Computed values

r²SCAN run on LaNiAs2 (100) surface in P4/nmm, tetragonal, 9.9 Å film finished: WF = 3.74 eV
r2SCAN+rVV10 run on TiWMn4 in F-43m finished: N(E) within ~0.4 eV of EF = 1.315 states/eV per atom
PET-MAD-S 1.6 (machine-learned potential) run on AlB2-type TaB2 in P6/mmm, hexagonal, Au-for-Ta substitution (Au_Ta), 1 in 24 (remark: doubtful) finished: substitution energy E_sub = 4.77 eV
optB88-vdW run on LuClBr2 in C2/m, monoclinic finished: formation energy from the elements = -2.48 eV/atom
HSE run on NbPt, (100) surface slab, about 9 Å thick finished: N(E) within ~0.2 eV of EF = 0.773 states/eV per atom
GGA-PBEsol run on GdOs2 (10-10) surface in P63/mmc, hexagonal, 9.1 Å film finished: net magnetization = 2.31 Bohr magnetons per atom
SCAN+rVV10 run on beta-CdC2O4, Ge-for-C substitution (Ge_C), 1 in 8 finished: calculated largest gap near EF = 3.380 eV, calculated E_LUMO − E_HOMO = 3.380 eV
MACE-MPA-0 (machine-learned potential) run on Sc2VC2 in C2/c finished: polycrystalline shear modulus in the Voigt-Reuss-Hill approximation = 82.86 GPa, Young's modulus E in the Hill approximation = 206.5 GPa, Voigt-Reuss-Hill Poisson ratio ν_VRH = 0.246, longitudinal sound speed in the polycrystalline material = 7.800 km/s, transverse elastic wave velocity in the polycrystal = 4.527 km/s, elastic-constant Debye temperature TD = 627.4 K